| Compound | Space group | System | Functional | Remark | Result |
|---|---|---|---|---|---|
| diffusion of the interstitial Al along the Σ3 (111)[1-10] symmetric tilt grain boundary in rock-salt TiN | - | - | RPBE | not checked against measurements | migration barrier (along [1-10]) 1.55 eV; migration barrier (along [11-2]) 1.55 eV; migration barrier in the easiest direction minus the bulk's -0.20 eV; migration barrier in the easiest direction minus the bulk's, plus the segregation energy -0.36 eV |
| reaction MoCp(CO)2(NO)* → Mo(CO)2(NO)* + (Cp)* on Mo(110) precovered with 4.6 NH per nm² | - | cell cross-section 1.75 nm^2 | harmonic transition-state theory on rev-vdW-DF2 | this method missed its lab check on clean surfaces' barriers; the barrier may be far too high, as the path may not begin at the reactant's lowest pose; DFT didn't follow the whole path; may be too fast, as any rise to the separated fragments isn't counted | log10 of the reaction probability per collision from the gas (300 °C, if the layer doesn't block it) 0.0 |
| monocation [Au(C2H4NO2)(OH)(H2O)]⁺ in water solution | - | square planar, singlet, ligand bound by 1 amine N and 1 carboxyl O; ligand, in any protonation state: glycinate | B3LYP-D4/C-PCM with no outer waters | - | bond length from Au to the ligand's amine N 2.014 Å; bond length from Au to the ligand's carboxyl O 2.018 Å; bond length from Au to hydroxide 1.968 Å; bond length from Au to water 2.065 Å |
| initially bare Nb(110), after adsorbing 26.1 F per nm² | - | 0.92 nm² cell | r²SCAN+rVV10 | a rebuilt layer, which a real surface needn't reach; from a provisional projection | mean F-Nb ICOHP (added F bonded to 3 Nb) -2.38 eV; mean F-Nb bond order ICOBI (added F bonded to 3 Nb) 0.25 |
| amorphous ternary oxide containing gallium and zinc in a mole ratio of 5 to 1 | - | O atom (bonded to 2 Ga and 1 Zn at 1.86 to 1.87 Å), defect-free, melt-quenched sample 7 | r²SCAN | such values missed their lab check; a learned potential made the glass | quadrupole coupling C_Q of ¹⁷O 6.00 MHz; field-gradient asymmetry η 0.13 |
| hydroxylated α-Al2O3(0001) slab carrying 15.3 bridging OH groups per square nanometer of surface | - | N atom (in C12H29N3Ta; bonded to 2 C and Ta; one of 2 alike) of the adsorbed product of the step O-H* + Ta(NtBu)(NEt2)3 → O-Ta(NtBu)(NEt2)2* + HNEt2, adsorbate coverage of 0.73 per nm² | HSE06 ΔSCF on r²SCAN+rVV10 geometries | its lab check passed, but had no case like this; the product may have lower forms | core-level N 1s binding energy (from the vacuum level of the adsorbate-free surface, calibrated to one measured line) 401.42 eV |
| gaseous ZrCl3(NiPr2) | - | name: trichloro(diisopropylamido)zirconium | binary-encounter-Bethe (BEB) theory on G0W0 levels//ωB97X-D3(BJ) | not checked against measurements | total electron-impact ionization cross section at 70 eV 33.9 Å²; total electron-impact ionization cross section at 100 eV 32.7 Å²; total electron-impact ionization cross section at 200 eV 25.7 Å²; total electron-impact ionization cross section at 500 eV 14.9 Å²; total electron-impact ionization cross section at 1000 eV 8.97 Å² |
| the gas-phase dissociative ionization e⁻ + MgH(NEt2) → Mg(NEt2) + H⁺ + 2 e⁻ | - | - | CCSD(T)//ωB97X-D3(BJ) | not checked against measurements | thermochemical threshold energy at 0 K 16.63 eV |
| a-InGaZnO (In:Ga:Zn = 3:1:1) | - | In atom (bonded to 5 O; 3.75 Å from the defect) at interstitial H (charge -1; as H on metal; nearest metals Ga at 1.8 Å, In at 1.9 Å, Zn at 3.0 Å, In at 3.4 Å and In at 3.4 Å) | LAK on r²SCAN geometries | such values missed their lab check, which had only other elements; a learned potential made the glass; usually not the lowest form at this charge | quadrupole coupling C_Q of ¹¹⁵In -216 MHz |
| fluorinated hexagonal (wurtzite) ZnO(10-10) with a surface F density of 11.9 nm⁻² | - | surface Zn atom (bonded to 2 O and 2 F, and to O of the adsorbate; 2.6 Å below the adsorbate-free surface's top heavy atom) beside intact adsorbed acetic acid, adsorbate coverage of 0.75 per nm² | r²SCAN ΔSCF on r²SCAN+rVV10 geometries | its lab check passed, but had no case like this; the surface is metastable, as it has a lower form | core-level Zn 2p3/2 binding-energy shift (relative to the substrate's own line) 0.47 eV; initial-state part of the Zn 2p3/2 shift (relative to the substrate's own line) -0.02 eV; final-state (screening) part of the Zn 2p3/2 shift (relative to the substrate's own line) 0.49 eV |
| Ge(100)-2×1 with the dangling bond of every dimer atom saturated by one Br | - | etch step (*Ge)GeBr3 + HBr(g) → *GeH + GeBr4(g) (HBr breaking the last Ge-Ge back bond; once the site has reacted with 2 HBr), supercell cross-section 1.28 nm² | HSE06-D3(BJ)//r²SCAN+rVV10 | r2SCAN+rVV10 missed its lab check on barriers; a barrierless path may exist; a higher saddle may lie on the way; includes the strain of a crowded layer; the saddle covers only a later part of the step | activation barrier (from the adsorbed state) 0.96 eV; transition-state energy (relative to the separated reactants) 0.73 eV; overall barrier (largest rise from any state to a later one, desorption included) 0.96 eV |
| H-terminated Si(110) with an additional 6.4 H per nm² | - | recoil ejection of H from the surface, 1.25 nm² slab at 0 K, outermost H with 1 bond to substrate Si, launched at 4.058 eV along the outward normal, single run | r²SCAN molecular dynamics | - | force pulling the H back (at 2.03 fs) 3.07 eV/Å; force pulling the H back (at 4.65 fs) 2.63 eV/Å; force pulling the H back (at 8.53 fs) 0.91 eV/Å; force pulling the H back (at 13.98 fs) 0.39 eV/Å |
| Ta(CO)2 on N-terminated ε-TaN(10-11) | - | - | rev-vdW-DF2 | - | net Bader charge on the adsorbate -1.14 e; work function change on adsorption (one adsorbate per 1.12 nm²) 0.11 eV; highest harmonic wavenumber of the adsorbate 1167 cm-1 |
| MgO | Fm-3m, no. 225 | Mn_Mg center, charge +1, spin 2, about D4h symmetry, nucleus: Mg with 6 O at 2.07 to 2.11 Å, 4.24 Å from the atom with the most spin, mean of 2 alike | DD-PBE0 on HSE06 geometries | - | quadrupole coupling eQVzz/h of ²⁵Mg -1.79 MHz; net spin on the atom (in its Voronoi cell) 0.004 electrons |
| bare Ru(0001) | - | band of the rock of CH3 bonded to C (mixed with the twist of CH2 bonded to C and Zn; the highest in wavenumber of 4 such; one mode per cell) at the reacting site after the step ZnEt2 → ZnEt* + Et*, 1.0 nm² cell | r²SCAN+rVV10 | the product may have lower forms | share of the named motion in the band 46 % |
| Pd at the coincidence interface of Rh(111) with β-Si3N4(0001) | - | one solute atom per 1.56 nm², matched at 25:3 surface cells, rotated by 30°, Si3N4 strained by 2% and 2% | r²SCAN | this method missed its lab check; an idealized interface, with no sites tried inside the Si3N4; the host has moments that may be an artifact; the fracture surfaces are metastable | Rice-Wang change in the work of separation per solute atom (negative if embrittling) (solute on the Rh fracture surface) 0.06 eV; change in the work of separation per area (solute on the Rh fracture surface) 0.01 J/m² |